Simulation summary

We ran DFT-r2SCAN on interstitial C in rhombohedral TiHfC2 (R-3m, #166) and found that its binding energy (BE) of one additional C atom is -2.58 eV, its V(host + one C atom) − V(host) is 9.1 Å^3 and its change in total magnetization of the cell upon insertion of one C atom is 0.00 μ_B.